DFT results

- Fe2NiPd (P4/mmm): r2SCAN ΔE_f -0.09 eV atom⁻¹
- mullite-type Bi2Ga4O9: r2SCAN ΔE_f -1.84 eV atom⁻¹
- GaGe2Si2As (P212121): r2SCANh ΔE_f -0.08 eV atom⁻¹
- PtIr2OsP4Te4 (P1): HSE06 ΔE_f -0.59 eV atom⁻¹
- La3SnO2 (I4/mmm): r2SCAN+rVV10 ΔE_f -2.45 eV atom⁻¹
- BeSiO3 (C222): r2SCAN ΔE_f -2.84 eV atom⁻¹
- Pt2P2S3 (C2/c): r2SCAN ΔE_f -0.51 eV atom⁻¹
- Tm3YO6 (Pm): HSE06 ΔE_f -3.73 eV atom⁻¹
- Pd2Te3 (R-3c): PBEsol ΔE_f -0.32 eV atom⁻¹
- NaMnN2 (I-42d), no spin: r2SCAN ΔE_f -0.25 eV atom⁻¹
- Sr3Al2Ge2 (Immm): r2SCAN ΔE_f -0.60 eV atom⁻¹
- Nb2VO4 (Cm): r2SCAN+U ΔE_f -2.52 eV atom⁻¹
- wurtzite beryllium telluride: HSE06+D3 ΔE_f -0.44 eV atom⁻¹
- Sc2ZrTiN4 (R-3m): r2SCAN ΔE_f -2.06 eV atom⁻¹
- K2Li2Ba4Ag4Po3Te9 (P1): r2SCAN+rVV10 ΔE_f -1.08 eV atom⁻¹
- Hf2WTe2 (I4/mmm): optB88-vdW ΔE_f -0.43 eV atom⁻¹
- TcIrSi3 (Pna21): r2SCAN ΔE_f -0.61 eV atom⁻¹
- Pd6Ag2P (Fm-3m): r2SCAN ΔE_f -0.27 eV atom⁻¹
- LiSm3SiTe3S4 (P63): r2SCAN ΔE_f -1.61 eV atom⁻¹
- Sc4Tc3In (Pmma): r2SCAN ΔE_f -0.23 eV atom⁻¹
- Nb2V4Si5 (Ibam): r2SCAN ΔE_f -0.69 eV atom⁻¹
- Hf2ON2 (P1): HSE06 ΔE_f -2.32 eV atom⁻¹
- La6PoO12 (R-3): r2SCAN ΔE_f -3.19 eV atom⁻¹
- CuCdPtO4 (P2/m): r2SCAN+rVV10 ΔE_f -0.70 eV atom⁻¹